Calculated properties

[EAM (force field)] ordered W₀.₁₂₅Mo₀.₈₇₅ in P2/m, biaxially strained by -1.2% in the (100) plane: energy relative to the unstrained cell = 6.501 meV/atom, mean in-plane stress, positive in tension = -5.575 GPa
[DFT-PBE] MoWO₅ in Cmmm (remark: doubtful: it includes the strain energy of another functional's geometry): energy relative to the I4mm order = -5.854 meV/atom